When the 24 Zn atoms in amorphous InGaZnO4 (cooled at 3 K/ps) (defect-free, quenched sample 3) is calculated with r²SCAN (remark: not checked against measurements; a learned potential made the glass), the average initial-state Zn 1s binding energy shift of the 18 atoms coordinated by 4 O, relative to the average over all Zn atoms is 0.06 eV and the average initial-state Zn 1s binding energy shift of the 6 atoms coordinated by 5 O, relative to the average over all Zn atoms is -0.18 eV.
When the 6 Zn atoms in amorphous mixed oxide of indium, gallium and zinc in the atomic proportions 10:1:1 (non-defective cell, melt-quench realization 1) is calculated with r²SCAN (remark: not checked against measurements; a learned potential made the glass), the average initial-state Zn 1s binding energy shift of the 4 atoms coordinated by 4 O, relative to the average over all Zn atoms is 0.09 eV.